Calculated properties

Calculations on the gas-phase dissociative ionization e⁻ + TiCpCl2 → TiCpCl + Cl⁺ + 2 e⁻ with CCSD(T)//ωB97X-D3(BJ) (remark: not checked against measurements) yield a thermodynamic threshold (T = 0 K) of 17.46 eV.